{"formula": "orthorhombic Ta₂Ru₈Al₇Ge", "sg": "Amm2", "xc": "revTPSS", "magnetic moment [μB/atom]": 0.00}